α-quartz silica (P3221, No. 154), N(i) defect, charge 0, spin 1/2, about C1 symmetry, nucleus: Si with 3 O at 1.60 to 1.61 Å and 1 N at 1.74 Å, 2.41 Å from the atom with the most spin
functional: PBEsol on HSE06 geometries
Voronoi spin population of the atom: 0.014 electrons

diamond cubic Si (Fd-3m), interstitial Fe next to interstitial H, charge 0, spin 3/2, about Cs symmetry, nucleus: Si with 3 Si at 2.36 to 2.42 Å and 1 Fe at 2.44 Å, 2.44 Å from the atom with the most spin
functional: r2SCAN on HSE06 geometries
Voronoi spin population of the atom: 0.137 electrons

4H-silicon carbide (P63mc, No. 186), H(i)-V(Si), 4H polytype, charge -2, spin 1/2, on the quasi-cubic site of Si, about C1 symmetry, nucleus: Si with 4 C at 1.83 to 1.90 Å, 1.83 Å from the atom with the most spin, the higher in isotropic coupling's size of 2 such
functional: hybrid DFT (HSE06)
Voronoi spin population of the atom: 0.004 electrons
site-projected net spin of s character (PAW sphere): -0.004 electrons
p-orbital spin population in the atom's PAW sphere: -0.009 electrons
Nd↑ − Nd↓ in the atom's PAW sphere: 0.010 electrons

monoclinic hafnia, Ti(i) defect, charge +1, spin 1/2, about Ci symmetry, nucleus: Hf with 7 O at 2.03 to 2.25 Å, 4.95 Å from the atom with the most spin, mean of 2 alike
functional: r2SCAN on HSE06 geometries
Voronoi spin population of the atom: 0.002 electrons

β-silicon nitride (P63/m, No. 176), Fe(Si) defect, charge +1, spin 5/2, about Cs symmetry, nucleus: Fe with 4 N at 1.84 to 2.00 Å, part of the defect and with the most spin
functional: PBEsol on HSE06 geometries
remark: a state with opposed spins is lower; not HSE06's ground state; not a gapped ground state in this method
Voronoi spin population of the atom: 3.084 electrons

zinc-blende GaAs (F-43m), vacancy of As next to a vacancy of Ga, charge +1, spin 1/2, about Cs symmetry, nucleus: As with 3 Ga at 2.45 Å, with the most spin
functional: PBEsol on HSE06 geometries
remark: sensitive to the k-mesh
Voronoi spin population of the atom: 0.297 electrons